Simulation summary

When ordered Zr0.25Ti0.75Au (space group P4mm, #99) is calculated with WC, the electronic density of states near the Fermi level (within about 0.4 eV) is 0.619 states/eV per atom. We ran SOGGA11 on a neutral V vacancy in NbVW (space group Imma) (36-atom cell) and found that its electronic density of states near the Fermi level (within about 0.4 eV) is 0.750 states/eV per atom. When tin replacing aluminum in Ti5Al2C3 MAX phase (on 1 of 8 sublattice sites) is calculated with PBEsol, the electronic density of states near the Fermi level (within about 0.4 eV) is 0.335 states/eV per atom. We ran r²SCAN on nickel replacing ruthenium in WC-type ruthenium monoboride (on 1 of 18 sublattice sites) and found that its electronic density of states near the Fermi level (within about 0.4 eV) is 0.328 states/eV per atom. When antimony replacing hafnium in Hf2Ge (space group I4/mcm, #140) (on 1 of 16 sublattice sites) is calculated with PBEsol, the electronic density of states near the Fermi level (within about 0.4 eV) is 0.432 states/eV per atom. We ran MS0 on Pb substituting for La in La2NiO4 (space group Cmce) (12.5% Pb) and found that its electronic density of states near the Fermi level (within about 0.4 eV) is 0.043 states/eV per atom and its spin polarisation near the Fermi level is 99.94 %. We ran PBEsol on a neutral oxygen interstitial defect in CaAuBi2 (space group P4/nmm, #129) (32 atoms/cell) and found that its electronic density of states near the Fermi level (within about 0.4 eV) is 0.482 states/eV per atom. We ran r²SCAN on a neutral aluminum monovacancy (site 2 of 3) in Y4PtAl3 (space group Pmm2, #25) (32 atoms/cell) and found that its electronic density of states near the Fermi level (within about 0.4 eV) is 0.835 states/eV per atom. When a neutral indium monovacancy in ordered ZrPdAgIn0.5Al0.5 (space group P-4m2, #115) (32 atoms/cell) is calculated with PBEsol, the electronic density of states near the Fermi level (within about 0.4 eV) is 0.498 states/eV per atom. When titanium replacing tantalum in Ta2Ir2Au (space group P4/mbm, #127) (doped with 8.33% titanium) is calculated with r²SCAN, the electronic density of states near the Fermi level (within about 0.4 eV) is 0.549 states/eV per atom. We ran r²SCAN on a neutral niobium-on-tungsten antisite defect in ordered Ta1.5Nb0.5WRu (space group Pmm2, #25) (32 atoms/cell) and found that its electronic density of states near the Fermi level (within about 0.4 eV) is 0.504 states/eV per atom. When a neutral calcium monovacancy in Ca2NiAgC (space group P4/mmm, #123) (30 atoms/cell) is calculated with optPBE-vdW, the electronic density of states near the Fermi level (within about 0.4 eV) is 0.386 states/eV per atom. When a neutral hydrogen interstitial defect in TaVRh6 (space group P4/mmm, #123) (32 atoms/cell) is calculated with PBEsol, the electronic density of states near the Fermi level (within about 0.4 eV) is 0.617 states/eV per atom. We ran PBEsol on Zr5Al3N (space group P63/mcm, #193) and found that its electronic density of states near the Fermi level (within about 0.4 eV) is 0.712 states/eV per atom. We ran r²SCAN on Co substituting for Ni in B20 NiSi (space group P213) (6.25% Co) and found that its electronic density of states near the Fermi level (within about 0.4 eV) is 0.315 states/eV per atom. When copper replacing silver in Au5Ag (space group Cmmm, #65) (on 1 of 6 sublattice sites) is calculated with HSE06 (remark: doubtful), the electronic density of states near the Fermi level (within about 0.4 eV) is 0.221 states/eV per atom.